Simulation summary

Calculations on OsRe$_2$W$_3$Ti$_2$ (space group R$\bar{3}$m, no. 166) with r2SCAN meta-GGA yield a volume of 15.2 Å³ per atom.
Calculations on Fr$_4$SeCl$_2$ (space group Cmmm, no. 65) with r2SCAN meta-GGA yield a volume of 54.2 Å³ per atom.
With r2SCAN meta-GGA, we obtain for SnSrN$_2$ (space group R$\bar{3}$m, no. 166) a volume of 14.4 Å³ per atom.
With r2SCAN meta-GGA, we obtain for WTaC (space group P31m, no. 157) a volume of 13.1 Å³ per atom.